CrRh2Se4 [C2/m], spins up-up-down by TM → computed band gap 0.00 eV
VOH3 [Aem2] by r2SCAN+D3(BJ) → total magnetic moment per atom 0.40 Bohr magnetons per atom
hexagonal RuN3O3Br [P6_3mc, hexagonal], on the lattice of FeN3O3Br by HSE06+D3 → average nearest-neighbor distance 1.401 Å, mean distance between the ruthenium site and the 3 closest atoms 1.786 Å
Y2C3N6 [C2/m] by PET-MAD-S 1.6 (machine-learned potential) → compression modulus 103 GPa
La2Ir4GeSi3 [P-4m2], -2.4% biaxial strain in the (001) plane by N12 → strain energy per atom 17.73 meV atom⁻¹, mean in-plane stress (negative in compression) -6.888 GPa
PbTi2SnO6 [Amm2] by mBJ (remark: doubtful) → average electron effective mass 1.56 mₑ
NbSi [Amm2] by optB88-vdW → DOS near EF (about ±0.4 eV) 0.501 states/eV per atom
GaAl4N2As3 [I-4m2] by DFT (r2SCAN) (remark: doubtful) → reciprocal of the direction-averaged inverse hole effective mass 0.437 mₑ
rhombohedral GaHgSbSe [R3m, rhombohedral] by PBEsol+D3(BJ) → lowest optical phonon frequency at Γ (imaginary shown as negative) 26.28 cm⁻¹
hexagonal BiF3 (bismuth(III) fluoride) [P6_3/mmc, hexagonal] by TASK → average electron effective mass 2.01 mₑ
tetragonal WTiCs2N4 [I-4, tetragonal] by DFT (PBEsol) (remark: without LO-TO splitting) → highest-frequency Γ mode without LO–TO splitting 1075 cm⁻¹
tetragonal TaBa2O4 [I4/mmm, tetragonal] by vdW-DF3-opt1 → DOS near EF (about ±0.2 eV) 0.296 states/eV per atom
trigonal CsGeSbI6 [P312, trigonal] by DFT (r2SCAN) → average electron effective mass 0.65 mₑ
orthorhombic InCr2NbB4 [Pmmm, orthorhombic] by DFT (PBEsol) → compression modulus 220 GPa
epsilon-cobalt monosilicide, +3% biaxial strain in the (110) plane by DFT (PBEsol) → volume 11.0 A^3/atom
tetragonal Pb3Sn3Se5Te [P4mm, tetragonal] by SCAN (remark: doubtful: it includes the strain energy of another functional's geometry) → heat of formation -0.44 eV/atom
monoclinic SnSr2F8 [C2/m, monoclinic] by DFT (r2SCAN) → onset energy of strong light absorption (abs. coeff. 10/μm) 7.285 eV, reflectivity at 589 nm 3.433 %, optical constant n at 589 nm 1.455, extinction coefficient k at 589 nm 0.000, optical constant n at 193 nm 1.593, extinction coefficient k at 193 nm 0.056
tetragonal MoMnBa2O6 [I4/m, tetragonal], on the lattice of Sr2MnMoO6 by hybrid DFT (HSE06) (remark: doubtful) → computed band gap 0.00 eV
rhombohedral Pb7Se3Te4 [R-3m, rhombohedral], R-3m order with 14% unlike pairs by GFN1-xTB (tight binding) → volume 28.3 A^3/atom
cubic Y4NO3 [Pm-3m, cubic] by hybrid DFT (HSE06) → lowest optical phonon frequency at Γ (imaginary shown as negative) 165.7 cm⁻¹
tetragonal Mg3Ba2Sb2O2 [I4/mmm, tetragonal] by GW (G0W0@r2SCAN) → computed smallest valence-to-conduction band gap at the same k-point 1.954 eV
hexagonal Ga3Cu2Ti3 [P-62m, hexagonal] by DFT (PBEsol) → volume 14.7 A^3/atom
tetragonal Al2Mn [P4/mmm, tetragonal], on the lattice of MnGa2 by DFT (r2SCAN) → computed band gap 0.00 eV
Au2Cu [Fmmm], I4/mmm order by WC → DOS near EF (about ±0.4 eV) 0.288 states/eV per atom